DFT results

| Compound | Symmetry | System | Method | Remark | Result |
|---|---|---|---|---|---|
| Be8Ge7CAs4P12 | P1 | - | r2SCANh | - | cell volume per atom 17.2 A^3/atom |
| LaSnO | P4/nmm | - | r2SCAN+rVV10 | - | crystal density 6.27 g/cc; energy relative to competing phases 51 meV atom⁻¹; cohesion energy 5.86 eV/atom; density of states at the Fermi energy 0.21 per eV per atom |
| K$_{2}$Ga$_{4}$O$_{7}$ | P2$_{1}$/c | - | r2SCAN+rVV10 | - | electron band mass 0.36 m₀ |
| Cd$_{8}$Zn$_{23}$PtTe$_{32}$ | P$\bar{4}$2m | no spin | r2SCAN+rVV10 | - | crystal density 5.86 g/cc; cohesion energy 2.60 eV/atom; density of states at the Fermi energy 0.255 per eV per atom |
| Rb$_{2}$NaYCl$_{6}$ | Fm$\bar{3}$m | - | r2SCAN | - | shear modulus 12 GPa; modulus of elasticity in tension 31 GPa |
| Cs2NaGaF6 | R-3m | - | r2SCAN+rVV10 | - | incompressibility 44 GPa |
| Sc$_{2}$Zr$_{3}$C$_{4}$ | C2/m | - | r2SCAN | - | elongation of the crystal's equilibrium form 1.01; ECS flatness 1.17; area fraction of the dominant facet family in the Wulff shape 60 %; weighted surface energy γ̄ (Wulff shape) 1.537 J m-2; formation energy at a particle size of 5 nm -0.644 eV/atom; sphericity of the Wulff shape 0.84 |
| ζ-Nb$_{2}$O$_{5}$ | - | Li$_{\mathrm{i}}$ center | the study of a defect (r2SCAN, against HSE06's band edges, with one trapped carrier's self-interaction removed) | - | ΔE$_{f}$ of the interstitial (E$_{F}$ at mid-gap, μ of the pure element) -3.64 eV |
| HoPdIn(30$\bar{3}$2) surface | P$\bar{6}$2m | - | r2SCAN | - | surface energy per unit area 1.21 J m-2 |
| DyPtBi | F$\bar{4}$3m | Li$_{\mathrm{i}}$ center | r2SCAN | 4f moments left out | single-atom lithium binding energy in the host -0.36 eV; insertion voltage for a single Li atom -0.36 V; ΔV on adding one Li atom 7.5 Å³; ΔM$_{tot}$ of the cell on adding one Li atom 0.00 μ_B |
| FeB-type HfSi | Pnma | neutral Hf vacancy | r2SCAN | - | net moment change per monovacancy (ΔM$_{vac}$) 0.00 μ_B |
| VRh | Cmmm | (110) surface | RPA, on RPBE's structures | - | ΔE$_{ads}$ of CO at the RPA level -1.33 eV |
| Y$_{15}$TiO$_{16}$(O$_{2}$)$_{8}$(10$\bar{1}$) surface | Cm | - | r2SCAN | may be polar | surface energy per unit area 1.00 J m-2 |
| HgSbAs | R3m | - | r2SCAN+rVV10 | - | cell volume per atom 28.8 A^3/atom |
| Y$_{2}$Ti$_{3}$O$_{8}$Cl$_{2}$ | Pbcn | - | r2SCAN | - | shear modulus 54 GPa; modulus of elasticity in tension 135 GPa |
| Ca$_{3}$Ag$_{2}$Sn | P$\bar{3}$m1 | - | r2SCAN | - | net spin moment 0.00 μ_B/atom |
| Ti15VSi16 | Cm | - | r2SCAN | - | formation energy from the elements -0.77 eV/atom |
| Ag4Sn3Se8 | P4132 | (100) surface | r2SCAN+rVV10 | - | surface energy per unit area 0.44 J m-2 |
| Zr$_{2}$SiSb$_{3}$ | P$\bar{4}$m2 | - | r2SCAN | - | formation energy from the elements -0.63 eV/atom |
| MgHf$_{3}$N$_{4}$ | Pm$\bar{3}$m | Ne$_{\mathrm{i}}$ center | r2SCAN | - | single-atom neon binding energy in the host -7.19 eV; ΔV on adding one Ne atom 12.4 Å³; ΔM$_{tot}$ of the cell on adding one Ne atom 0.00 μ_B |
| Pt$_{2}$Te(11$\bar{2}$2) surface | P6$_{3}$/mmc | - | RPBE | - | DFT-RPBE OH adsorption energy 1.11 eV; DFT-RPBE OOH adsorption energy 4.32 eV; RPBE adsorption energy difference (OH minus OOH) -3.21 eV |
| 1T-PtSe$_{2}$ | - | - | optB86b-vdW | - | barrier height for layer gliding 8.21 meV/Å²; sliding energy barrier (higher value if there are two interlayer gaps) 8.21 meV/Å² |
| CaB$_{4}$S$_{7}$ | Pmn2$_{1}$ | - | HSE06 | - | calculated smallest direct gap 3.82 eV |
| In$_{2}$TeSe$_{4}$ | C2/m | - | r2SCAN+rVV10 | - | incompressibility 22 GPa |